Simulation summary

IrPt$_3$Sb$_8$ (R-3), V$_{Sb}$[0] (next to 3 Pt and 1 Sb), 24-atom supercell, referenced to the pure elements / r2SCAN / E$_f$ 2.7 eV
HfNbTi3C5 (I4mm), (110) surface, 6.6 Å film / HSE12s (remark: doubtful: it includes the strain energy of another functional's geometry) / surface formation energy 1.7 J/m²